Calculated properties

Rh(CH3C(O)CHC(CH2)O)(CO)2 adsorbed on Si-terminated MnP-type RhSi(011) (axes b < a < c) by rev-vdW-DF2 → d(Rh–O) in the adsorbate 2.28 Å, length of the longest C-O bond within the adsorbed species 1.35 Å, length of the longest Rh-C bond within the adsorbed species 1.99 Å